Simulation summary

monoclinic (P21/c) HfO2 with Zr on 75% of the cation sites, stress-free, one quasi-random Zr24Hf8O64 cell
functional: DFT-HSE06
remark: not checked against measurements
mean optical permittivity: 4.45

P42/nmc-phase HfO2 whose cation sites are 6.25% Al and whose O sites are 1.56% vacant, the vacancies compensating the dopant, ε_xx = ε_yy = -2% referred to the polar phase's (001) plane, this phase's own lowest-energy orientation, one SQS realization, Hf30Al2O63
functional: r²SCAN+rVV10
remark: not checked against measurements; the tetragonal cell is distorted, and is tetragonal only on average
mean optical permittivity: 4.63

monoclinic (P21/c) ZrO2 with Y on 6.25% of the cation sites, Gd on 6.25% of the cation sites and compensating vacancies on 3.12% of the O sites, stress-free, one quasi-random Zr28Y2Gd2O62 cell
functional: r²SCAN+rVV10
remark: not checked against measurements
mean optical permittivity: 4.72

polar orthorhombic (Pca21) ZrO2 with Y on 6.25% of the cation sites, Ti on 3.12% of the cation sites and compensating vacancies on 1.56% of the O sites, stress-free, one quasi-random Zr29Y2TiO63 cell
functional: DFT-PBEsol
remark: not checked against measurements
mean optical permittivity: 5.46

(Ga, P) co-doped monoclinic HfO2 (P21/c) with 9.38% Ga and 9.38% P on the cation sites, fully relaxed, single Hf26Ga3P3O64 SQS
functional: DFT-r2SCAN
remark: not checked against measurements
mean optical permittivity: 4.30

polar orthorhombic HfO2 (space group 29) with cation-site Tb at 12.5% and compensating O vacancies on 3.12% of the O sublattice, fully relaxed, single Hf28Tb4O62 SQS
functional: DFT (LDA)
remark: not checked against measurements
mean optical permittivity: 5.02

polar orthorhombic Hf0.5Zr0.5O2 (space group 29) with cation-site Bi at 18.8% and compensating O vacancies on 4.69% of the O sublattice, fully relaxed, single Hf13Zr13Bi6O61 SQS
functional: DFT-r2SCAN
remark: not checked against measurements
mean optical permittivity: 5.13

P21/c monoclinic HfO2 with 12.5% Al and 6.25% Ce cation-site substitution and 3.12% compensating O-site vacancies, fully relaxed, single Hf26Al4Ce2O62 SQS
functional: DFT-PBEsol
remark: not checked against measurements
mean optical permittivity: 4.95

P42/nmc-phase ZrO2 whose cation sites are 3.12% Be and whose O sites are 1.56% vacant, the vacancies compensating the dopant, ε_xx = ε_yy = 0% referred to the polar phase's (111) plane, this phase's own lowest-energy orientation, one SQS realization, Zr31BeO63
functional: r²SCAN+rVV10
remark: not checked against measurements
mean optical permittivity: 5.00

(Y, Ta) co-doped monoclinic ZrO2 (P21/c) with 6.25% Y and 6.25% Ta on the cation sites, fully relaxed, single Zr28Y2Ta2O64 SQS
functional: DFT-HSE06
remark: not checked against measurements
mean optical permittivity: 4.50

tetragonal (P42/nmc) Hf0.5Zr0.5O2 with Ti on 12.5% of the cation sites, clamped to the polar phase's (111) plane at 0% biaxial strain, in its own lowest orientation, one quasi-random Hf14Zr14Ti4O64 cell
functional: DFT (LDA)
remark: not checked against measurements; the tetragonal cell is distorted, and is tetragonal only on average
mean optical permittivity: 5.54

tetragonal Hf0.5Zr0.5O2 in P42/nmc with La at 6.25% and Ge at 3.12% of the cation sites and O vacancies at 1.56% of the O sites for charge neutrality, fully relaxed, single Zr15Hf14La2GeO63 SQS
functional: DFT-PBEsol
remark: not checked against measurements
mean optical permittivity: 5.30

tetragonal (P42/nmc) Hf0.5Zr0.5O2 with La on 12.5% of the cation sites and compensating vacancies on 3.12% of the O sites, stress-free, one quasi-random Hf14Zr14La4O62 cell
functional: DFT-r2SCAN
remark: not checked against measurements; the tetragonal cell is distorted, and is tetragonal only on average
mean optical permittivity: 4.82

Gd-substituted m-phase Hf0.5Zr0.5O2 (P21/c) with a Gd cation fraction of 12.5% and a compensating O-vacancy fraction of 3.12%, fully relaxed, single Hf14Zr14Gd4O62 SQS
functional: DFT (LDA)
remark: not checked against measurements
mean optical permittivity: 5.01

polar orthorhombic ZrO2 (space group 29) with cation-site Bi at 18.8% and compensating O vacancies on 4.69% of the O sublattice, fully relaxed, single Zr26Bi6O61 SQS
functional: DFT-HSE06
remark: not checked against measurements; a more distorted form of the stress-free polar phase is lower
mean optical permittivity: 4.87

La+Ta co-substituted HfO2 with the tetragonal P42/nmc structure (cation-site fractions: 6.25% La, 6.25% Ta), fully relaxed, single Hf28La2Ta2O64 SQS
functional: DFT-HSE06
remark: not checked against measurements; the tetragonal cell is distorted, and is tetragonal only on average
mean optical permittivity: 4.45

Al-substituted m-phase HfO2 (P21/c) with an Al cation fraction of 18.8% and a compensating O-vacancy fraction of 4.69%, fully relaxed, single Hf26Al6O61 SQS
functional: DFT (LDA)
remark: not checked against measurements
mean optical permittivity: 4.63

(La, Nb) co-doped monoclinic ZrO2 (P21/c) with 3.12% La and 3.12% Nb on the cation sites, fully relaxed, single Zr30LaNbO64 SQS
functional: r²SCAN+rVV10
remark: not checked against measurements
mean optical permittivity: 4.95

O-deficient t-ZrO2 (P42/nmc) with 1.56% of O sites vacant and uncompensated, lattice-matched to the (111) plane of the polar phase at -2% biaxial strain, in its own lowest-energy orientation, Zr32O63 supercell
functional: DFT-r2SCAN
remark: not checked against measurements
mean optical permittivity: 5.24

tetragonal P42/nmc ZrO2 co-doped with Gd on 6.25% of cation sites and F on 3.12% of anion sites, fully relaxed, single Zr30Gd2O62F2 SQS
functional: r²SCAN+rVV10
remark: not checked against measurements
mean optical permittivity: 4.98

polar orthorhombic (Pca21) HfO2 with Eu on 6.25% of the cation sites and compensating vacancies on 1.56% of the O sites, stress-free, one quasi-random Hf30Eu2O63 cell
functional: DFT-HSE06
remark: not checked against measurements
mean optical permittivity: 4.38

orthorhombic Pca2_1 HfO2:Zr with Zr on 25% of cation sites and the dopants put into adjacent cation planes in turn, the planes normal to the polar phase's c axis, unstrained Hf24Zr8O64 supercell
functional: r²SCAN+rVV10
remark: not checked against measurements
mean optical permittivity: 4.82

C-doped m-ZrO2 (P21/c), 3.12 cat% C, fully relaxed, single Zr31CO64 SQS
functional: DFT (LDA)
remark: not checked against measurements
mean optical permittivity: 5.19

Y,Ta-codoped polar orthorhombic HfO2 (Pca2₁) with 12.5% Y and 12.5% Ta on the cation sites, fully relaxed, single Hf24Y4Ta4O64 SQS
functional: DFT-r2SCAN
remark: not checked against measurements
mean optical permittivity: 4.75